Calculations on Mg 2-atom cluster on dimerized Si(100)-(2×1) carrying a single H on every dimer atom (lowest-energy structure found, unreacted with the surface) with rev-vdW-DF2 (remark: the same calculation in r2SCAN+rVV10 missed its lab check) yield an energy per atom relative to the bulk metal of 1.03 eV and a binding energy per atom against free atoms (positive if bound) of 0.35 eV.